DFT results

formula  symmetry  system  functional  remark  result  experiment
Sc₂BiSbTe₆  Cm  neutral v_{Te} (site 4 of 6), supercell of 30 atoms  HSE06+D3(BJ)  -  computed largest gap near E_F 1.069 eV; computed energy gap between occupied and unoccupied states 1.069 eV  -
ScTaRuIr  F4̄3m  neutral v_{Ta}, 32-atom supercell, referenced to the pure elements  r2SCAN+SOC  -  formation energy E_f 0.80 eV  -
SnSi₈C  Cm  -  PET-MAD-S 1.6 (machine-learned potential)  -  minimum optical phonon frequency ω_min at the Γ point (imaginary modes negative) 92.79 cm-1  -
Cs₂SeCl₆ (cesium hexachloroselenate(IV))  Fm3̄m  (110) surface plane, d_slab = 10.9 Å  HSE  -  ionization potential 7.17 eV  -
FrKI₂  R3̄m  (112̄0) surface plane, d_slab = 13.0 Å  HISS  -  ionization potential 6.13 eV  -
geikielite (MgTiO3)  R-3  -  r2SCAN+D3(BJ)-ATM  -  computed largest gap near E_F 4.122 eV; computed energy gap between occupied and unoccupied states 4.122 eV  band gap = 3.7 eV (298 K)
rock-salt TiC  Fm-3m  Re substituting for Ti, 1 in 16  r²SCAN  -  a-axis lattice constant 4.321 Å; doped-site bond distance d_avg, averaged over the 6 nearest neighbours 2.144 Å; volumetric strain based on volume per atom -0.479 %  -
CdBiSb  P3m1  (112̄0) surface plane, d_slab = 10.6 Å  LDA  doubtful  DOS near E_F (about ±0.2 eV) 0.415 states/eV per atom  -
Nb4Rh  R-3m  (10-11) surface, 11.4 Å film  HSE  doubtful: it includes the strain energy of another functional's geometry  surface energy 2.80 J/m^2  -
In₃Ga₃As₄Sb₂  Pm  -  HSE  -  computed largest gap near E_F 0.245 eV; computed energy gap between occupied and unoccupied states 0.245 eV  -
RuCoGaGe  F4̄3m  -  vdW-DF3-opt1  -  DOS near E_F (about ±0.4 eV) 0.475 states/eV per atom  -
MoSiGe  P3₂12  -  vdW-DF3-opt1  -  V/N 14.2 Å³/atom  -
TaNbPd  P4/nmm  (100) surface plane, d_slab = 8.2 Å  HSE  doubtful: it includes the strain energy of another functional's geometry  surface energy 2.64 J/m^2  -
B3 magnesium monosulfide  -  neutral v_{Mg}, supercell of 54 atoms  r²SCAN  -  total magnetic moment per cell 2 μ_B; highest spin magnetic moment among all atomic sites 0.282 μ_B  -
BaAg₄Sb₂  P4₂/mnm  (001) surface plane, d_slab = 11.2 Å  HSE  -  workfunction 4.12 eV  -
Ga4Al3AsSb6  P1  neutral As-on-Al antisite (site 1 of 3), 42-atom cell, from the pure elements  AM05  doubtful: it includes the strain energy of another functional's geometry  formation energy E_f 1.38 eV  -